{"compound": "MgHf2In3 (100)", "space_group": "Cmmm, No. 65", "system": "6.2 Å thick", "method": "r2SCAN+SOC", "work function [eV]": 4.14}
{"compound": "RbUAuSe3", "space_group": "Cmcm", "system": "(110) surface, 11.9 Å film", "method": "DFT (PBEsol)", "work function [eV]": 4.00}